Calculated properties

AlNbReO6 [No. 65] by r2SCAN → largest atomic moment 0.87 μB, magnetisation 0.00 T, lead of parallel spins over the best other order -163 meV per magnetic atom
Mg4TcN5 [No. 82] by HSE06 → volume 12.9 Å³ per atom
Ca20Si8O33(CO3)3 [No. 1] by r2SCAN → energy of formation -3.11 eV per atom
2H-tungsten disulfide [No. 194] by vdW-DF3-opt2 → density 7.67 g/cm³, energy above competing phases -904 meV/atom [experiment: density 7.5 g/cm³ (hexagonal, 298 K)]
RbKCuVSe4 [No. 13] by r2SCAN+rVV10 → bulk modulus 22 GPa
HfVO3 [R-3] by r2SCAN → net moment 0.00 μB per atom
MgCdHfO4 [No. 91] by r2SCAN+rVV10 → energy of formation -2.85 eV per atom
Os2GeSi(010) surface [No. 4] by r2SCAN (remark: may be polar) → surface energy 2.09 J/m²